{"compound": "Ir2Co3", "space_group": "I4/mmm", "system": "(110) surface, 3.7 Å film", "method": "DFT (r2SCAN)", "electronic DOS in a window of about ±0.2 eV centered on the Fermi energy [states/eV per atom]": 0.998, "spin polarization near EF [%]": -31.44, "largest local spin magnetic moment μ_spin [μ_B]": 2.134}
{"compound": "Au3Mg2Ti", "space_group": "P4/mmm", "system": "(1 1 0) face, 8.9 Å film", "method": "DFT (PBEsol)", "electronic DOS in a window of about ±0.2 eV centered on the Fermi energy [states/eV per atom]": 0.639, "largest local spin magnetic moment μ_spin [μ_B]": 0.664}